Within r²SCAN+rVV10 shifted to the HSE06 gap, NpI$_{4}$Cl (I4/m) is found to have a long-wavelength refractive index of 2.91, an ε$_{inf}$ of 8.48, a real part of the complex refractive index at 589 nm of 2.09, a long-wavelength birefringence of 0.874, a birefringence value (Δn) at λ = 589 nm of 0.101 and a direct optical absorption onset E$_{onset}$ at 1 μm⁻¹ of 0.75 eV.

Mg$_{7}$Au$_{2}$In (I4/mmm) was studied in DFT (r2SCAN), where its Au 5d electron count per atom (filled states) equals 9.8, its barycentre of the filled part of the Au 5d band referenced to the Fermi energy equals -5.21 eV, its In 5s electron count per atom (filled states) equals 1.7, its barycentre of the filled part of the In 5s band referenced to the Fermi energy equals -5.62 eV, its In 5p electron count per atom (filled states) equals 3.8 and its barycentre of the filled part of the In 5p band referenced to the Fermi energy equals -2.26 eV.

C$_{26}$H$_{34}$Cl$_{2}$N$_{6}$O$_{4}$ (P$\bar{1}$) was studied in r²SCAN+rVV10, where its enthalpy of formation equals -0.27 eV atom⁻¹.

Within r²SCAN+rVV10, Na2Se2 (P63/mmc) is found to have a G of 14.1 GPa, an elastic modulus of 35.9 GPa, a Poisson's ratio (μ) of 0.27, a D$_{calc}$ of 3.43 g/cc, a bulk modulus −V(∂P/∂V) of 26.4 GPa and an A^U of 0.30. Experiment gives Na2Se2 (P63/mmc) a density of 3.35 g/cm³ (Li2O2 type).

Within DFT (r2SCAN), tricopper silicide (P6$_{3}$/mmc) is found to have a mean ε2 over 800–2500 nm (interband only, no Drude term) of 9.3.

Ti$_{2}$Ni$_{2}$Pd$_{2}$InAl (P$\bar{4}$m2) was studied in DFT (r2SCAN), where its electric field gradient V$_{zz}$ at Al equals 0.44 ×10²¹ V/m², its η of the EFG at Al equals 0.00, its magnitude of the Al quadrupole coupling constant equals 1.55 MHz and its frequency of the uppermost Al NQR line equals 0.465 MHz.

LiI$_{2}$Br (P1) was studied in r²SCAN+rVV10, where its distance between the nearest lithium and bromine atoms equals 2.52 Å and its closest I–I contact distance equals 2.76 Å.

Cs$_{2}$LiMnCl$_{6}$ (C2/m) was studied in hybrid DFT (HSE06), where its magnitude of the largest Mn magnetic moment within atomic spheres equals 3.74 μ_B.

KSr$_{2}$PuBr$_{8}$ (P2/m) was studied in r²SCAN+rVV10, where its ΔE to next VB (same spin) equals 0.04 eV and its ΔE to VB top of opposite spin equals 1.23 eV.

Within DFT (r2SCAN), Ba$_{3}$PbV$_{4}$O$_{14}$ (P$\bar{1}$) is found to have a Ba 5p electron count per atom (filled states) of 5.9, a centroid of the occupied Ba 5p PDOS (E$_{VBM}$ = 0) of -10.04 eV, a Pb 6s electron count per atom (filled states) of 1.9, a centroid of the occupied Pb 6s PDOS (E$_{VBM}$ = 0) of -4.94 eV, a Pb 6p electron count per atom (filled states) of 0.8 and a centroid of the occupied Pb 6p PDOS (E$_{VBM}$ = 0) of -2.94 eV.

Within DFT (r2SCAN), Ca$_{2}$NbN$_{3}$ (Cmc2$_{1}$) is found to have an electron effective mass along c of 0.78 m_0, a m$_{e}$*[100] of 2.0 m_0 and an electron effective mass along b of 2.1 m_0.

LiMgF$_{3}$ (R3c) was studied in hybrid DFT (HSE06), where its calculated band gap E$_{g}$ equals 10.13 eV.

Within DFT (r2SCAN), V$_{6}$IrPd (Pm$\bar{3}$) is found to have an electronic density of states at the Fermi level N(E$_{F}$) of 1.06 per eV per atom.

Within DFT (r2SCAN), MnGaSi (I4/mmm) is found to have a bulk resistivity times mean free path along the axis where the product is largest of 84.6 ×10⁻¹⁶ Ω m².

Li$_{3}$Ba$_{2}$MgBi$_{4}$ (P$\bar{4}$m2) was studied in r²SCAN+rVV10, where its Ba 5p electron count per atom (filled states) equals 6.0, its barycentre of the filled part of the Ba 5p band referenced to the Fermi energy equals -14.13 eV, its Bi 6s electron count per atom (filled states) equals 1.8, its barycentre of the filled part of the Bi 6s band referenced to the Fermi energy equals -10.67 eV, its Bi 6p electron count per atom (filled states) equals 4.5 and its barycentre of the filled part of the Bi 6p band referenced to the Fermi energy equals -2.17 eV.

In$_{3}$Sb (P6$_{3}$/mmc) was studied in r²SCAN+rVV10, where its partial DOS of In 5s states at E$_{F}$ per eV and In atom equals 0.088, its partial DOS of In 5p states at E$_{F}$ per eV and In atom equals 0.16, its partial DOS of Sb 5s states at E$_{F}$ per eV and Sb atom equals 0.045 and its partial DOS of Sb 5p states at E$_{F}$ per eV and Sb atom equals 0.31.